First-principles data

Q: What does PBE give for zincblende SiC (shear strain of +2.4% between the [001] and [110] directions)?
A: The mean distance to the nearest neighbour is 1.886 Å, the shortest distance from Si to its first shell of neighbours is 1.886 Å and the longest distance from Si to its first shell of neighbours is 1.913 Å.

Task: estimate the PBEsol result for InNiPdSn intermetallic (P3m1, no. 156) (lattice parameters set to AgNiPdSn values).
Answer: mean distance to the nearest neighbour 2.555 Å and mean distance from the In site to its 12 nearest neighbours 2.967 Å

Task: estimate the PBE result for ordered Mg₀.₂₅Zn₀.₅Hg₀.₂₅Se (Pmm2, no. 25) (ε_biax = +1% in the (001) plane, all other strains zero).
Answer: mean distance to the nearest neighbour 2.552 Å, shortest distance from Mg to its first shell of neighbours 2.604 Å and longest distance from Mg to its first shell of neighbours 2.604 Å

Task: estimate the PBE result for In3GaP2As2 (P-4m2) (+3% shear strain between [100] and [001]).
Answer: mean distance to the nearest neighbour 2.549 Å, shortest distance from P to its first shell of neighbours 2.571 Å and longest distance from P to its first shell of neighbours 2.597 Å

Q: What does rVV10 give for GeSb2S4 (R-3m) (on the lattice of GeSb2Se4)?
A: The mean distance to the nearest neighbour is 2.729 Å and the mean distance from the S site to its 6 nearest neighbours is 2.926 Å.

Task: estimate the PBE result for Li2GaAlO4 (C2221) (+2% biaxial strain in the (001) plane, other dimensions held).
Answer: mean distance to the nearest neighbour 1.850 Å, shortest distance from Li to its first shell of neighbours 1.986 Å and longest distance from Li to its first shell of neighbours 2.107 Å

Task: estimate the PBEsol result for YCrO3 (Pnma) (+3.6% shear strain between [100] and [001]) (remark: not the ground state).
Answer: mean distance to the nearest neighbour 2.021 Å, shortest distance from O to its first shell of neighbours 1.955 Å and longest distance from O to its first shell of neighbours 2.286 Å

Q: What does PBEsol give for strontium lead tin oxide (Sr₂PbSnO₆) (P4/mmm, no. 123) (lattice parameters set to Ba₂PbSnO₆ values)?
A: The mean distance to the nearest neighbour is 2.244 Å and the mean distance from the Sr site to its 12 nearest neighbours is 2.974 Å.

Q: What does PBE+D3(BJ) give for MgTe (Fm-3m) (+2% uniaxial strain along [111], other dimensions held)?
A: The mean distance to the nearest neighbour is 2.956 Å, the shortest distance from Te to its first shell of neighbours is 2.956 Å and the longest distance from Te to its first shell of neighbours is 2.956 Å.

Q: What does PBE give for Pd₃PtGe₂Si₂ (Pm, no. 6) (lattice parameters set to Pd₃NiGe₂Si₂ values)?
A: The mean distance to the nearest neighbour is 2.455 Å and the mean distance from the Pt site to its 6 nearest neighbours is 2.523 Å.

Task: estimate the LDA result for Cr3MnSi4 (R3) (+1.6% biaxial strain in the (0001) plane, other dimensions held).
Answer: mean distance to the nearest neighbour 2.286 Å, shortest distance from Cr to its first shell of neighbours 2.305 Å and longest distance from Cr to its first shell of neighbours 2.807 Å

Q: What does r2SCAN give for Ag₅CuSn₂ intermetallic (Pm, no. 6) (+2% uniaxial deformation along [010], cell otherwise fixed)?
A: The mean distance to the nearest neighbour is 2.885 Å, the shortest distance from Cu to its first shell of neighbours is 2.775 Å and the longest distance from Cu to its first shell of neighbours is 3.103 Å.